DFT results

compound	space group	case	functional	remark	result
Sc₃As₂Se	P6₃/mmc	under uniaxial strain of +3% in the [0001] direction	r2SCAN meta-GGA	-	density of states within about 0.4 eV of the Fermi energy 0.338 states/eV per atom; strain energy 7.556 meV per atom; σ_uniaxial (tensile > 0) 3.923 GPa
CoCuAuAgSn₄	Cm	-	HISS	-	magnetization M 0.17 μB per atom
Sc₆Ru₃Zn₃BC₂	C2/m	-	DFT (PBEsol)	-	heat of formation -0.42 eV per atom
Zn₄AlGaO₇	P6₃/mmc	-	CHGNet 0.3.0+D3(BJ) (machine-learned potential)	-	cell volume per atom 11.2 Å³/atom
SrRu₂Sn₂	I4/mmm	-	DFT (PBEsol)	without LO-TO splitting	highest phonon wavenumber at q = 0 (without LO–TO splitting) 243 1/cm
RbKCdTe	F4̄3m	-	optB88-vdW	without LO-TO splitting	highest phonon wavenumber at q = 0 (without LO–TO splitting) 110 1/cm
Mn₃FeAl₄	P4/mmm	under uniaxial strain of -4.5% in the [001] direction	DFT-LDA	-	cell volume per atom 11.8 Å³/atom
La2Pt8P	Amm2	+0.8% uniaxial strain along [100]	r2SCAN meta-GGA	-	cell volume per atom 18.7 Å³/atom
Ta2Hf3CrN6	C2/m	-	r2SCAN meta-GGA	-	density of states within about 0.4 eV of the Fermi energy 0.349 states/eV per atom
La₂AlTe	R3̄m	-	HSE06 hybrid DFT	-	density of states within about 0.2 eV of the Fermi energy 0.408 states/eV per atom; average vF 5.451 10⁵ m/s; G_Hill 24.71 GPa; Young's modulus (Voigt–Reuss–Hill average) 63.72 GPa; elastic stiffness coefficient c11 79.19 GPa; elastic stiffness coefficient c12 23.58 GPa
Na₃AlF₆	I4/mmm	at 15 GPa	DFT (PBEsol)	-	electron effective mass m* 0.59 m_e
Y₅ScSb₆	C2/m	(001) biaxial strain, ε∥ = +1.5%, ε⊥ = 0	HLE17	-	density of states within about 0.4 eV of the Fermi energy 0.124 states/eV per atom
Ag₃BiO₄	P4̄3m	-	MACE-MPA-0 (machine-learned potential)	without LO-TO splitting	highest phonon wavenumber at q = 0 (without LO–TO splitting) 430 1/cm
LaCrCl₂F₄	I4/mmm	(001) in-plane biaxial strain of +2%	r²SCAN+rVV10	-	cell volume per atom 23.6 Å³/atom
inverse spinel Mg₂TiO₄	Imma	-	r2SCAN meta-GGA	doubtful	harmonic mean of the directional hole effective masses 1.845 m_e
MnB4	Pnnm	+0.75% uniaxial strain along [100]	PET-OMat-S (machine-learned potential)	-	strain energy 0.528 meV per atom; σ_uniaxial (tensile > 0) 3.215 GPa